Computed values

alpha-quartz SiO2 [P3221], interstitial Au, charge +2, spin 1/2, about C2 symmetry, nucleus: Si with 4 O at 1.59 to 1.66 Å, 3.33 Å from the atom with the most spin, mean of 2 alike; DD-PBE0 on HSE06 geometries (remark: the isotropic part lacks core polarization); isotropic ²⁹Si hyperfine coupling a 2.87 MHz; axial ²⁹Si hyperfine coupling b (A∥ = a + 2b) -0.31 MHz
Si, cobalt on a lattice site, charge -2, spin 3/2, about Td symmetry, nucleus: Si with 4 Si at 2.35 to 2.36 Å, 7.71 Å from the atom with the most spin, mean of 12 alike; r2SCAN on HSE06 geometries (remark: sensitive to the k-mesh; the isotropic part lacks core polarization); isotropic ²⁹Si hyperfine coupling a -2.02 MHz; axial ²⁹Si hyperfine coupling b (A∥ = a + 2b) -0.33 MHz
beta-N₄Si₃ [P6₃/m], sulfur atom occupying a nitrogen lattice site, charge -2, spin 1/2, on the N site with 3 Si at a mean 1.74 Å, about C1 symmetry, nucleus: Si with 3 N at 1.79 to 1.80 Å and 1 S at 2.21 Å, with the most spin; DD-PBE0 on HSE06 geometries (remark: this charge is never the stable one; the isotropic part lacks core polarization); isotropic ²⁹Si hyperfine coupling a -443 MHz; axial ²⁹Si hyperfine coupling b (A∥ = a + 2b) -33.7 MHz
hafnon (HfO₄Si), fluorine atom occupying an oxygen lattice site, charge 0, spin 1/2, about Cs symmetry, nucleus: Si with 3 O at 1.61 to 1.62 Å and 1 Si at 2.66 Å, with the most spin; PBEsol on HSE06 geometries (remark: this charge is never the stable one; the isotropic part lacks core polarization); isotropic ²⁹Si hyperfine coupling a -770 MHz; axial ²⁹Si hyperfine coupling b (A∥ = a + 2b) -43.9 MHz